At the PBE+U level, AgFeTaO<sub>4</sub> [No. 95] shows a cell length a of 6.584 angstrom and a lattice parameter c of 8.499 angstrom. At the DFT-PBE level, 24R-ZnS [R3m] (+3% biaxial strain in the (11-20) plane) shows a reciprocal of the direction-averaged inverse hole effective mass of 0.403 m_0, an E<sub>strain</sub> of 13.77 meV/atom and an avg. in-plane stress (+ = tension) of 3.724 GPa. In the lab, unstrained ZnS (phase not stated) shows a hole mass of 0.58 m_e (300 K, zincblende and wurtzite not distinguished). At the PET-OMat-S (machine-learned potential) level, MgHg<sub>5</sub>S<sub>6</sub> [No. 156] shows a C44 of 14.89 GPa. According to DFT (r2SCAN), HfAl [No. 123] has an average volume per atom of 18.5 Å^3/atom. At the DFT (r2SCAN) level, SbFe<sub>3</sub>F<sub>12</sub> [No. 229] shows a maximum spin magnetic moment on a single atom of 4.290 μB. According to DFT-PBEsol, Ru<sub>3</sub>Ir<sub>2</sub>Co [No. 164] (+1.5% uniaxial deformation along [0001]) has a mean strain normal to the load axis of -0.241 %. At the MACE-MPA-0 (machine-learned potential) level, Cu<sub>2</sub>ZnSiSe<sub>4</sub> (copper zinc silicon selenide) [No. 121] shows an enthalpy of formation of -0.41 eV/atom. At the DFT-PBE level, MnNi2Si [P42/mmc] (remark: not the ground state) shows a total magnetic moment per atom of 0.94 μ_B/atom. According to GFN1-xTB (tight binding), TiSi<sub>4</sub>C<sub>5</sub> [No. 160] (remark: without LO-TO splitting) has a highest Γ-point phonon frequency of 795 cm^-1. According to DFT (r2SCAN), ordered CdS<sub>0.5</sub>Se<sub>0.5</sub> [No. 24] (+1% equibiaxial strain in (001)) has a reciprocal of the direction-averaged inverse hole effective mass of 0.293 m_0, an E<sub>strain</sub> of 0.617 meV/atom and an avg. in-plane stress (+ = tension) of 0.422 GPa. According to DFT-PBE, RbNi2As2 [I4/mmm] has an enthalpy of formation of -0.38 eV/atom. According to DFT-PBEsol, MgNi<sub>3</sub>O<sub>4</sub> [No. 166] has a maximum spin magnetic moment on a single atom of 1.251 μB. According to GW (G₀W₀@PBE), SiS<sub>2</sub> (silicon disulfide) [No. 14] has a computed direct gap E<sub>g</sub>,dir of 4.522 eV. According to HSE06@PBE, PbCdF<sub>4</sub> [No. 166] has a computed VBM–CBM gap of 4.58 eV. At the DFT (r2SCAN) level, rocksalt barium monoxide [No. 225] shows an average volume per atom of 21.8 Å^3/atom. At the DFT (LDA) level, PbGeO<sub>2</sub> [No. 8] (at 2 GPa) shows a computed direct gap E<sub>g</sub>,dir of 1.393 eV.